Simulation summary

According to r2SCAN meta-GGA, K12WO6 in P21/c has an absolute reflectance anisotropy between polarizations at 633 nm of 19 points, an imaginary part of the interband dielectric function averaged over 800–2500 nm of 5.8, a volume-normalized absorption cross-section of a small spherical particle in water, averaged over λ = 700–1350 nm of 58.8 μm² per μm³ and a volume-normalized absorption cross-section of a small spherical particle in water, averaged over λ = 400–700 nm of 9.4 μm² per μm³.
According to HSE06 hybrid DFT, hexagonal BeMg₂P₂ in P6₃/mmc has a theoretical smallest direct band-gap energy E_g,dir of 2.69 eV, a crystal density of 2.08 g/cm3 and a ΔE vs. competing phases of 90 meV per atom.